DFT results

ordered Zr0.5Ti0.5Pd7 in P4/mmm, neutral Pd vacancy (site 3 of 5), 32-atom cell, μi = μi(pure element); MACE-MPA-0 (machine-learned potential); formation energy: 1.38 eV